Computed values

silicon, interstitial hydrogen adjacent to a substitutional platinum atom, charge 0, spin 1/2, about Cs symmetry, nucleus: Si with 4 Si at 2.36 to 2.38 Å, 3.89 Å from the atom with the most spin, mean of 2 alike by PBEsol on HSE06 geometries (remark: the isotropic part lacks core polarization) -> isotropic ²⁹Si hyperfine coupling a -13.6 MHz, axial ²⁹Si hyperfine coupling b (A∥ = a + 2b) -2.65 MHz
β-Si3N4 [P63/m], Mg on Si's site next to interstitial H, charge 0, spin 1/2, about Cs symmetry, nucleus: Si with 4 N at 1.73 to 1.74 Å, 3.33 Å from the atom with the most spin, mean of 2 alike by HSE (remark: the isotropic part lacks core polarization) -> isotropic ²⁹Si hyperfine coupling a 3.73 MHz, axial ²⁹Si hyperfine coupling b (A∥ = a + 2b) -0.60 MHz
3C-SiC [F-43m], B on C's site, 3C polytype, charge 0, spin 1/2, about C1 symmetry, nucleus: Si with 3 C at 1.88 to 1.91 Å and 1 B at 1.93 Å, 1.93 Å from the atom with the most spin by HSE (remark: the isotropic part lacks core polarization) -> isotropic ²⁹Si hyperfine coupling a 12.5 MHz, axial ²⁹Si hyperfine coupling b (A∥ = a + 2b) -3.18 MHz
quartz (silica) [P3₂21], scandium substituting for silicon, charge +1, spin 1, about C1 symmetry, nucleus: Si with 4 O at 1.59 to 1.67 Å, 3.96 Å from the atom with the most spin by HSE (remark: a lower, rearranged state exists; the isotropic part lacks core polarization) -> isotropic ²⁹Si hyperfine coupling a 18.8 MHz, axial ²⁹Si hyperfine coupling b (A∥ = a + 2b) -0.60 MHz